First-principles data

r2SCAN+rVV10 gives tetragonal P42/nmc HfO2 with Be substituting 3.12% of the cation sites and charge-compensating vacancies on 1.56% of the O sites (polar-phase (111) in-plane lattice, ε_∥ = 0%, this phase in its lowest-energy epitaxial orientation, single quasirandom Hf31BeO63 supercell) (remark: the tetragonal cell is distorted, and is tetragonal only on average) a volume per cation site of 33.13 Å³ and a mean in-plane stress (positive if tensile) of 1.2 GPa.